DFT results

According to DFT (PBE), La2Y2Sc2O9 [C2/m] has a ΔH_f of -3.45 eV atom⁻¹.

At the r2SCAN meta-GGA level, orthorhombic Mn₃BC [#63] shows a highest magnetic moment on any atom of 2.56 μB, a saturation magnetic polarisation J_s of 1.79 T, an abs((N_↑ − N_↓)/(N_↑ + N_↓)) at E_F of 28 % and a FM stabilisation energy against the most favourable competing order of 38 meV per magnetic atom.

According to r2SCAN meta-GGA, Na2Ti3O6 [C2/m] (remark: the magnetic order is undecided) has a total magnetic moment per atom of 0.00 μB/atom.

At the r2SCAN meta-GGA level, orthorhombic Mn₃PdB₄ [#59] shows a total magnetic moment per atom of 0.87 μB/atom.